Calculated properties

Ca2YCu2Si2S in R-3m was studied in DFT (PBEsol), where its smallest principal value of the phonon-limited resistivity tensor at 300 K equals 14.37 μΩ·cm, its maximum-to-minimum directional resistivity ratio equals 389.47, its electron-phonon resistivity at 77 K in the Ziman approximation equals 2.83 μΩ·cm, its relative temperature coefficient of the electron-phonon resistivity, d(ln ρ)/dT, at 300 K equals 0.385 % per K, its Drude relaxation time at 300 K equals 21.8 fs and its unscreened plasma energy ħω_p calculated with the PBEsol functional equals 3.23 eV.
Within r²SCAN+U, with HSE06's ε∞, orthorhombic Cu<sub>3</sub>VO<sub>6</sub> in Cmc2<sub>1</sub>, No. 36 is found to have a highest phonon frequency at Γ with the non-analytical term correction of 1004 1/cm and a refractive index for light polarised along the slowest principal axis of 2.40.
orthorhombic GeRe<sub>2</sub>O<sub>6</sub> in Pbcn, No. 60 was studied in r2SCAN meta-GGA, where its MFP below which phonons contribute 50% of κ<sub>lat</sub> at 300 K (r²SCAN, BTE) equals 104.8 nm and its τ<sub>4ph</sub>⁻¹/τ<sub>tot</sub>⁻¹ for heat-carrying modes (r2SCAN-BTE, T = 300 K) equals 1.0 %.
Within r²SCAN+rVV10, trigonal Mg<sub>2</sub>ScAsSe<sub>2</sub> in P3m1, No. 156 is found to have a mean atomic volume of 20.6 Å^3/atom.